[MACE-MPA-0 (machine-learned potential)] cubic ordered Ba0.75Sr0.25O (No. 221) (remark: doubtful: the cell and its end members may not have kept one structure): energy of mixing from BaO and SrO in the Fm-3m structure = 34.47 meV/atom